Simulation summary

Q: What does HSE06 ΔSCF on r2SCAN+rVV10 geometries give for a surface Zr atom (bonded to 6 O, and to O of the adsorbate; 1.5 Å below the adsorbate-free surface's top heavy atom; one of 2 alike) beside reacted 2,2,6,6-tetramethyl-3,5-heptanedione (enol) (split into C11H19O2 (on Zr) and H (on O)) on ZrO2(-111) (monoclinic, hydroxylated, bridging OH at 4.5 nm⁻²) (adsorbate coverage of 0.56 per nm²) (remark: its lab check passed, but had no case like this; other products may be lower; less sure for a transition metal in a compound)?
A: The core-level Zr 3d5/2 binding-energy shift (relative to the substrate's own line) is 0.03 eV.